## HfRh4Zn2Si in P4/mmm
PBEsol results
C33: 276.9 GPa
C44: 100.0 GPa
Poisson's ratio νH in the Hill approximation: 0.326
longitudinal acoustic velocity (polycrystalline average): 5.440 km/s
transverse acoustic velocity vT in polycrystalline form: 2.766 km/s
Debye temperature (elastic): 385.2 K